Computed values

r2SCAN meta-GGA gives Y6Fe in No. 62 a mean Bader charge (Y) of 0.56 e and a mean Bader charge (Fe) of -3.10 e.
r2SCAN meta-GGA gives CaNi4Ir2 in No. 139 a mean Bader charge (Ca) of 1.34 e, a mean Bader charge (Ni) of -0.02 e and a mean Bader charge (Ir) of -0.64 e.
r2SCAN+rVV10 predicts that La8PTe4S3 in No. 166 has a mean Bader charge (La) of 1.53 e, a mean Bader charge (P) of -1.97 e, a mean Bader charge (Te) of -1.35 e and a mean Bader charge (S) of -1.62 e.
r2SCAN+U predicts that Cu2As2O7 in C2/m has a mean Bader charge (Cu) of 1.33 e, a mean Bader charge (As) of 2.90 e and a mean Bader charge (O) of -1.21 e.